Simulation summary

Compound; Case; Method; ⁷Li Fermi contact coupling A_iso [MHz]; Dipolar HFCC A_dip of ⁷Li (A∥ = A_iso + 2A_dip) [MHz]; e²qQ/h for ⁷Li [MHz]; net unpaired spin inside the atomic Voronoi polyhedron [electrons]
wurtzite aluminum nitride; Al-site Li next to Al-site Sc, charge 0, spin 1, about Cs symmetry, nucleus: Li with 4 N at 1.91 to 2.16 Å, part of the defect, 2.15 Å from the atom with the most spin; DD-PBE0 on HSE06 geometries; -4.52; -1.57; 0.33; 0.067